hexagonal NbB2 by PET-OMAD-S (machine-learned potential) (remark: without LO-TO splitting) -> highest optical phonon frequency at Γ 764 1/cm